Simulation summary

(0001)-oriented β-Si3N4 with surface concentrations of 6.0 × 10¹⁴ OH/cm² and 6.0 × 10¹⁴ NH/cm², C atom (in C12H33N4Zr; bonded to 3 H and C; C-C 1.53 Å; one of 3 alike) of reacted Zr(NEtMe)4 (turned into C12H33N4Zr (with H from the slab, on O)), coverage 0.67 × 10¹⁴ cm⁻² / r²SCAN ΔSCF on r²SCAN+rVV10 geometries (remark: its lab check passed, but had no case like this; the surface is metastable, as it has a lower form; other products may be lower) / C 1s core ionization energy (relative to the vacuum level of the surface with no adsorbate, calibrated using one experimental peak) 290.02 eV
the aqueous equilibrium [Ce(C6H4O2)2(H2O)4]⁻ + C6H4O2²⁻ ⇌ [Ce(C6H4O2)2(C6H5O2)(OH)]³⁻ + 3 H2O, ligand, in any protonation state: catecholate / r²SCAN-D4/SMD//B3LYP-D4 with no outer waters (remark: the same calculation in ωB97M-V/SMD missed its lab check; the method's mean absolute error on like measurements is 10.1 log units; Ce's f orbital was held fixed, which can move it by several kJ/mol) / log K for binding at 25 °C 12.8
zinc telluride (ZnTe) [F-43m, No. 216], complex of a chlorine-for-tellurium substitution and a hydrogen interstitial defect (Cl(Te)–H(i)), charge 0, C2v symmetry, atom: the defect's Cl, with 2 Zn and 1 H as neighbours / r²SCAN / highest local vibrational mode (LVM) frequency with only this atom allowed to move 204 cm-1 / single-atom vibrational frequency along the axis of intermediate stiffness with all other atoms frozen 171 cm-1 / ν̃_E (softest axis, all other atoms fixed) 79 cm-1
Si(100)-(2×1), with one NH2 and one H on each dimer, and every NH2 on the same side of the row, etch step (*Si)2(*SiH)Si(NH2) + HBr(g) → (*Si)(*SiH)SiBr(NH2) + *SiH (HBr breaking the Si-Si back bond), 1.18 nm² cell / HSE06-D3(BJ)//r²SCAN+rVV10 with a ωB97M-V cluster correction (remark: not checked against measurements; a proton is already shared or passed in the adsorbed state) / adsorption energy of the pre-reaction complex (negative if exothermic) -1.02 eV
nitrided SiO2 layer on the basal faces of 4H-SiC, Si atom (bonded to 4 C at 1.79 to 1.96 Å; 1.8 Å from the defect's centre; 1.4 Å into the 4H-SiC from the interface at the C face (000-1) of 4H-SiC) at a C dangling bond (backed by three Si) (charge -1; 0.9 Å into the 4H-SiC from the interface at the C face (000-1) of 4H-SiC) in a stack / HSE06 ΔSCF (remark: atoms' shifts narrowly missed their lab check; one small model of the interface; the frozen core made Si's shifts 12% too large in test molecules) / Si 2p binding energy minus its average over interior sites of the 4H-SiC without the defect -0.68 eV
amorphous Al2O3 on amorphous SiO2, Al atom (bonded to 3 O at 1.68 to 1.79 Å and 1 H at 1.69 Å; bonded to the added H; 1.2 Å into the amorphous Al2O3 from the interface) at an O vacancy with added H (charge +1; 1.1 Å into the amorphous Al2O3 from the interface) in a stack / HSE06 ΔSCF (remark: atoms' shifts narrowly missed their lab check; one small model of the interface; the frozen core made Al's shifts 12% off in test molecules) / Al 2p chemical shift from the average binding energy in the bulk-like region of the amorphous Al2O3 in the absence of the defect 0.86 eV
elementary step CHC(O)CC(O)O* + O* → CC(O)CC(O)O* + OH* on Ir(100) / harmonic transition-state theory on rev-vdW-DF2 (remark: this method missed its lab check on barriers; a lower minimum lies just before the saddle) / log10(k_f/s⁻¹) at 200 °C, per site at unit coverages 6.8 / log10(k_f/s⁻¹) at 300 °C, per site at unit coverages 7.9 / log10(k_f/s⁻¹) at 400 °C, per site at unit coverages 8.7
adsorbate-free CoSi2(111) cut to expose an intact Si-Co-Si sandwich layer, surface Si atom (bonded to 4 Co, and to Hf of the adsorbate; 1.5 Å below the adsorbate-free surface's top heavy atom) beside intact adsorbed HfCp(NMe2)3, coverage 0.91 × 10¹⁴ cm⁻² / r²SCAN+rVV10 (remark: partly dissociated, with a bond stretched by over 18%) / shortest Si-Co bond distance 2.26 angstrom / maximum Si–Co bond length 2.28 angstrom / substrate–adsorbate bond distance d(Si–Hf) 3.26 angstrom
acetic acid attack in water that cleaves the Ta–O bond of a TaO(OH)2-OTaO(OH)2 cluster used to model Ta2O5, pathway with the entering group first bound to the metal, at 1 M etchant with 3 more explicit waters / LC-ωPBE-D3(BJ)/SMD//B3LYP-D4 (remark: this method missed its lab check; the metal has fewer neighbors than in many solids, so may react far more easily than its film; the metal may hold too few waters; ωB97M-V's barriers on metals are below measured ones; forms with a further bridge, which can be much lower, were left out) / Gibbs energy of activation at 25 °C taken as the largest increase from the reactants or any preceding minimum 54.5 kJ mol⁻¹ / log10 of the Eyring rate constant per bond (s⁻¹) at 25 °C and 1 M etchant 3.2
molybdenum (Mo) [Im-3m, No. 229], ordered alloy with Ru on 1 of 16 Mo sites, Mo15Ru cell in Pm-3m, no net charge, uniaxial-stress tension in [100], other stress components zero / r²SCAN / separation of the neighboring molybdenum atoms pulled apart most under tensile loading to 0% strain 3.163 angstrom / separation of the neighboring molybdenum atoms pulled apart most under tensile loading to 1% strain 3.196 angstrom / separation of the neighboring molybdenum atoms pulled apart most under tensile loading to 2.5% strain 3.246 angstrom / separation of the neighboring molybdenum atoms pulled apart most under tensile loading to 5% strain 3.329 angstrom / separation of the neighboring molybdenum atoms pulled apart most under tensile loading to 7.5% strain 3.415 angstrom / separation of the neighboring molybdenum atoms pulled apart most under tensile loading to 10% strain 3.503 angstrom
amorphous In-Ga-O with In:Ga = 1:2, In atom (bonded to 5 O; to 6 O without the defect; 2.72 Å from the defect) at an O vacancy (charge 0; the missing O was bonded to 1 In and 3 Ga; nearest metals Ga at 1.6 Å, Ga at 1.7 Å, Ga at 2.3 Å, In at 2.7 Å and Ga at 3.2 Å) / r²SCAN (remark: such values missed their lab check, which had only other elements; a learned potential made the glass) / ¹¹⁵In C_Q 249 MHz / quadrupolar asymmetry parameter η_Q 0.50
zinc-blende ZnS(110), with one H2S for each top Zn, a third of them split into SH and H, recoil ejection of Zn(SH) from the surface, kick along the outward normal to the group Zn(SH) as a whole, which has 3 Zn-S bonds to the surface and whose Zn lies 2.71 Å below the highest atom, 1.22 nm² cell at 0 K, one trajectory after a recoil of 10.83 eV / r²SCAN molecular dynamics / E_k of Zn(SH) normal to the surface (t = 92.92 fs) 4.03 eV / E_k of Zn(SH) normal to the surface (t = 112.72 fs) 3.06 eV / E_k of Zn(SH) normal to the surface (t = 134.72 fs) 2.25 eV / E_k of Zn(SH) normal to the surface (t = 161.12 fs) 1.59 eV / E_k of Zn(SH) normal to the surface (t = 191.92 fs) 1.08 eV / E_k of Zn(SH) normal to the surface (t = 229.32 fs) 0.73 eV